- bare W(110), ordered monolayer of the thiol C8H18S (R-SH → RS* + ½ H2, R = octyl), 4.04 molecules per nm², 2 per cell: optB88-vdW on rev-vdW-DF2 geometries (remark: not checked against measurements; noisy by about 0.05 eV) work function of the bare surface 5.07 eV
- pristine (111) facet of Cu, ordered monolayer of the thiol C10H5F17S (R-SH → RS* + ½ H2, R = 1H,1H,2H,2H-perfluorodecyl), 3.04 molecules/nm², 1 per cell: r2SCAN+rVV10 on rev-vdW-DF2 geometries (remark: not checked against measurements) work function of the bare surface 4.94 eV
- pristine (0001) facet of Co, ordered monolayer of the phosphonic acid C12H27O3P (R-PO(OH)2 → RPO3* + H2, R = dodecyl), 3.17 molecules/nm², 1 per cell: optB88-vdW on rev-vdW-DF2 geometries (remark: not checked against measurements; noisy by about 0.05 eV) work function of the bare surface 5.24 eV
- pristine (110) facet of Mo, ordered monolayer of the amine C6H7N (R-NH2 → RNH2*, R = phenyl), 4.77 molecules/nm², 2 per cell: optB88-vdW on rev-vdW-DF2 geometries (remark: not checked against measurements; noisy by about 0.05 eV) work function of the bare surface 4.85 eV
- bare Ta(110), ordered monolayer of the carboxylic acid C13H26O2 (R-COOH → RCOO* + ½ H2, R = dodecyl), 5.21 molecules per nm², 2 per cell: optB88-vdW on rev-vdW-DF2 geometries (remark: not checked against measurements; noisy by about 0.05 eV) work function of the bare surface 4.99 eV
- pristine (111) facet of Au, ordered monolayer of the thiol C11H25NS (R-SH → RS* + ½ H2, R = 11-aminoundecyl), 5.49 molecules/nm², 2 per cell: optB88-vdW on rev-vdW-DF2 geometries (remark: not checked against measurements; noisy by about 0.05 eV; without the herringbone reconstruction) work function of the bare surface 5.49 eV
- bare Ru(0001), ordered monolayer of the alkyne C6H10 (R-C≡CH → RCC* + ½ H2, R = butyl), 4.54 molecules per nm², 2 per cell: optB88-vdW on rev-vdW-DF2 geometries (remark: not checked against measurements; noisy by about 0.05 eV) work function of the bare surface 5.32 eV
- pristine (111) facet of Ag, ordered monolayer of the thiol C11H24S (R-SH → RS* + ½ H2, R = undecyl), 3.97 molecules/nm², 2 per cell: optB88-vdW on rev-vdW-DF2 geometries (remark: not checked against measurements; noisy by about 0.05 eV) work function of the bare surface 4.81 eV
- pristine (111) facet of Ir, ordered monolayer of the thiol C4H10S (R-SH → RS* + ½ H2, R = butyl), 4.49 molecules/nm², 2 per cell: optB88-vdW on rev-vdW-DF2 geometries (remark: not checked against measurements; noisy by about 0.05 eV) work function of the bare surface 5.77 eV
- clean TiN(100), ordered monolayer of the carboxylic acid C7H6O2 (R-COOH → RCOO* + ½ H2, R = phenyl), 3.2 molecules/nm², 2 per cell: optB88-vdW on rev-vdW-DF2 geometries (remark: not checked against measurements; noisy by about 0.05 eV) work function of the bare surface 3.19 eV